With r2SCAN+rVV10, we obtain for Y-doped wurtzite AlN with Y on 8.33% of cation sites ((0001) film at +3% biaxial strain, one quasi-random Al44Y4N48 cell, single domain) (remark: not checked against measurements) a C11 of 313 GPa, a C12 of 106 GPa, a C13 of 109 GPa, a C33 of 258 GPa and a C44 of 122 GPa.
Calculations on the complexation equilibrium [Sn(OH)4(H2O)2] + H⁺ + Cl⁻ ⇌ [SnCl(OH)3(H2O)2] + H2O in aqueous medium with r2SCAN-D4/SMD//B3LYP-D4 with 12 explicit outer waters (remark: not checked against measurements, and ωB97M-V/SMD's mean absolute error on binding constants is 1.8 log units) yield a log10 equilibrium constant (25 °C) of 2.4.
Calculations on an O atom (bonded to 2 In and 1 Ga; 3.78 Å from the defect) at interstitial H (charge -1; as a hydroxyl; nearest metals Ga at 2.5 Å, Ga at 2.7 Å, In at 2.8 Å, In at 3.0 Å and Ga at 3.2 Å) in amorphous phase of In-Ga-Zn-O with 2:3:1 cation stoichiometry with HSE06 on r2SCAN geometries (remark: such values missed their lab check; a learned potential made the glass; it may ionize in a larger cell; metals trap two of the electrons, and in HSE06 such forms are almost never as stable as charge +1) yield a ¹⁷O quadrupole coupling constant (C_Q) of 5.59 MHz.
With transition-state theory on r2SCAN+rVV10, we obtain for tetrakis(tert-butoxo)hafnium adsorbed on amorphous Al2O3 with 7.2 OH per 100 Å² of surface (2.22 nm² cell) (remark: not checked against measurements; includes a surface proton's move; one patch of a glass that a learned potential made; the slab has a lower form) a kB T² d ln k_des/dT for molecular desorption at 250 °C of 2.13 eV, a log10(ν_des / s⁻¹) for desorption of the intact molecule at 250 °C of 24.9, a base-10 logarithm of the rate constant for desorption of the intact molecule in s⁻¹ at 150 °C of -0.4, a base-10 logarithm of the rate constant for desorption of the intact molecule in s⁻¹ at 250 °C of 4.4, a base-10 logarithm of the rate constant for desorption of the intact molecule in s⁻¹ at 350 °C of 7.7 and a base-10 logarithm of the rate constant for desorption of the intact molecule in s⁻¹ at 450 °C of 10.1.
With HSE06 (relaxed in HSE06), we obtain for an interstitial O2 molecule in a-InGaO with In:Ga = 1:5 (at a site beside a void where it rests at charge 0 as a triplet O2 molecule, with O bonded to no metal, and O bonded to no metal, Fermi level at the conduction band minimum, against O2 gas) (remark: a learned potential made the glass; not checked against measurements, and a related check on crystals missed; without dispersion; one site in one model; includes a lasting rearrangement of the glass) a formation energy in charge state -1 of 0.23 eV and a formation energy in charge state -2 of -0.37 eV.
Calculations on W on Hf's site in HfZrO4 (space group Pc) (net spin 0 μB at charge +2 and 1 μB at charge +1) with DD-r2SCAN (remark: from an extrapolated curve; such barriers missed their lab check, and real ones can be far lower) yield a classical electron capture barrier at charge +2 from the configuration coordinate diagram of 1.21 eV.
Calculations on SiHN(CH3)2 adsorbed on Mo/Si-terminated tetragonal MoSi2(110) with r2SCAN+rVV10//rev-vdW-DF2 (remark: the same calculation in rev-vdW-DF2 missed its lab check) yield a formation energy w.r.t. CH4(g) + NH3(g) + SiH4(g) + H2(g) of 0.38 eV.
Calculations on ZrO2 (polar orthorhombic, No. 29) doped with Y and V on 3.12% and 3.12% of the cation sites respectively (stress-free, one quasi-random Zr30YVO64 cell) with LDA (remark: not checked against measurements) yield a mean optical dielectric constant of 5.60.